First-principles data

When the second transition state in the aqueous cleavage of the Si-Si bond of Si(SiH3)3-SiH3 (a cluster model of silicon) by F⁻ with NH4⁺ (3 further explicit waters, etchant at 1 mol/L, its parts already together, direct path with no adduct; at this point: H transfer) is calculated with B3LYP-D4/C-PCM, the Si(central)–Si(leaving) bond length is 3.754 Å and the unsigned wavenumber of the imaginary mode is 1134 1/cm.
We ran B3LYP-D4/C-PCM on the first transition state in the aqueous oxidation of the Si-Si bond of SiF3-SiH2BH3⁻ (a cluster model of boron-doped silicon) by peracetic acid (3 further explicit waters, etchant at 1 mol/L, multistep oxidation; at this point: Si-O forms and H transfer) and found that its Si(central)–Si(leaving) bond length is 2.352 Å, its unsigned wavenumber of the imaginary mode is 486 1/cm, its internuclear distance of the nascent Si–O bond is 2.091 Å and its ∠(forming bond, bond to LG) is 86 °.
When the first intermediate in the aqueous oxidation of the Si-Si bond of SiHF-Si on an edge of a ten-atom cage cut from silicon and capped with H, as on a (100) face (a cluster model of silicon) by H2O2 with F⁻ (3 further explicit waters, etchant at 1 mol/L, its parts already together, multistep oxidation; at this point: adduct) is calculated with B3LYP-D4/C-PCM, the Si(central)–Si(leaving) bond length is 2.349 Å, the interatomic distance between Si and O in the new bond is 2.384 Å and the angle between the newly formed bond and the leaving-group bond is 84 °.
We ran B3LYP-D4/C-PCM on the first intermediate in the aqueous oxidation of the Si-Si bond of SiF3-SiH2PH2 (a cluster model of phosphorus-doped silicon) by H2O2 (3 further explicit waters, etchant at 1 mol/L, multistep oxidation; at this point: adduct) and found that its Si(central)–Si(leaving) bond length is 2.345 Å, its interatomic distance between Si and O in the new bond is 2.023 Å and its angle between the newly formed bond and the leaving-group bond is 87 °.
When the intermediate in the aqueous cleavage of the Si-Si bond of SiF3-Si(OH)3 (a cluster model of silicon) by OH⁻ (3 further explicit waters, etchant at 1 mol/L, associative path; at this point: adduct) is calculated with B3LYP-D4/C-PCM, the Si(central)–Si(leaving) bond length is 2.346 Å, the interatomic distance between Si and O in the new bond is 1.691 Å and the angle between the newly formed bond and the leaving-group bond is 123 °.
When the second intermediate (Int2) in aqueous F⁻ cleavage of the Si-Si bond in the Si(SiH₃)F₂-SiH₃ silicon cluster model (1 further explicit water, etchant at 1 mol/L, associative path; at this point: with the bond broken and a new group on the center) is calculated with B3LYP-D4/C-PCM, the Si(central)–Si(leaving) bond length is 3.875 Å.
When the first transition state in the aqueous cleavage of the Si-Si bond of SiH(OH)-Si on an edge of a ten-atom cage cut from silicon and capped with H, as on a (100) face (a cluster model of silicon) by water (helped by H3PO4) (3 further explicit waters, etchant at 1 mol/L, associative path; at this point: Si-O forms and 2 H transfers) is calculated with B3LYP-D4/C-PCM, the Si(central)–Si(leaving) bond length is 2.491 Å, the unsigned wavenumber of the imaginary mode is 342 1/cm, the internuclear distance of the nascent Si–O bond is 1.915 Å and the ∠(forming bond, bond to LG) is 171 °.
When the first intermediate in the aqueous oxidation of the Si-Si bond of Si(OH)3-Si(SiH3)2GeH3 (a cluster model of SiGe) by peracetic acid (3 further explicit waters, etchant at 1 mol/L, multistep oxidation; at this point: adduct) is calculated with B3LYP-D4/C-PCM, the Si(central)–Si(leaving) bond length is 2.378 Å.
When the second intermediate in the aqueous cleavage of the Si-Si bond of SiF3-Si(SiH3)2GeH3 (a cluster model of SiGe) by F⁻ (3 further explicit waters, etchant at 1 mol/L, associative path; at this point: adduct) is calculated with B3LYP-D4/C-PCM, the Si(central)–Si(leaving) bond length is 2.420 Å, the interatomic distance between Si and O in the new bond is 1.981 Å and the angle between the newly formed bond and the leaving-group bond is 92 °.
When the first intermediate formed when NH₂O⁻ cleaves the Si-Si bond of Si(SiH₃)₃-SiH₃ (a cluster model of silicon) in aqueous solution (3 further explicit waters, etchant at 1 mol/L, associative path; at this point: adduct) is calculated with B3LYP-D4/C-PCM, the Si(central)–Si(leaving) bond length is 2.346 Å, the interatomic distance between Si and O in the new bond is 1.934 Å and the angle between the newly formed bond and the leaving-group bond is 95 °.
We ran B3LYP-D4/C-PCM on the first transition state in the aqueous oxidation of the Si-Si bond of Si(OH)2-Si on an edge of a ten-atom cage cut from silicon and capped with H, as on a (100) face (a cluster model of silicon) by H2O2 with HCl (3 further explicit waters, etchant at 1 mol/L, its parts already together, multistep oxidation; at this point: Si-O forms and H transfer) and found that its Si(central)–Si(leaving) bond length is 2.365 Å, its unsigned wavenumber of the imaginary mode is 498 1/cm, its internuclear distance of the nascent Si–O bond is 1.937 Å and its ∠(forming bond, bond to LG) is 88 °.
We ran B3LYP-D4/C-PCM on the intermediate in the aqueous cleavage of the Si-Si bond of Si(SiH3)2F-SiH3 (a cluster model of silicon) by HF with H3O⁺ (3 further explicit waters, etchant at 1 mol/L, its parts already together, associative path; at this point: adduct) and found that its Si(central)–Si(leaving) bond length is 2.352 Å.